DFT results

r2SCAN predicts that HfZr$_{3}$In$_{2}$C$_{2}$ (P3m1) has a formation energy per atom of -0.83 eV atom⁻¹.
r2SCAN gives Ag$_{2}$AuGa$_{2}$ (C2/c) a formation energy per atom of -0.03 eV atom⁻¹.
r2SCAN gives A-type Pr$_{2}$O$_{3}$ (P$\bar{3}$m1) a formation energy per atom of -3.55 eV atom⁻¹. Experiment gives Pr2O3 (P-3m1) a formation enthalpy of -1823 kJ/mol (A-type).
r2SCAN+rVV10 predicts that Rb$_{2}$KHg$_{2}$Cl$_{7}$ (I4/mmm) has a formation energy per atom of -1.56 eV atom⁻¹.
r2SCAN predicts that NiRh$_{6}$Zn (C2/m) has a formation energy per atom of -0.09 eV atom⁻¹.
r2SCAN gives CsLiAc$_{2}$O$_{4}$ (Cmcm) a formation energy per atom of -2.85 eV atom⁻¹.
r2SCAN+U+rVV10 predicts that K$_{2}$LiCu$_{2}$Cl$_{6}$ (C2/m) has a formation energy per atom of -1.47 eV atom⁻¹.
r2SCAN predicts that RbH$_{2}$AsO$_{3}$Se (Cm) has a formation energy per atom of -1.24 eV atom⁻¹.
r2SCAN predicts that ScHfNiRu (F$\bar{4}$3m) has a formation energy per atom of -0.59 eV atom⁻¹.
r2SCAN predicts that Ba$_{2}$Ga$_{5}$Sn$_{3}$ (C2/c) has a formation energy per atom of -0.45 eV atom⁻¹.
r2SCAN+U predicts that BaSrYWO$_{6}$ (P2) has a formation energy per atom of -3.14 eV atom⁻¹.
r2SCAN gives HfTiNi (Cmcm) a formation energy per atom of -0.25 eV atom⁻¹.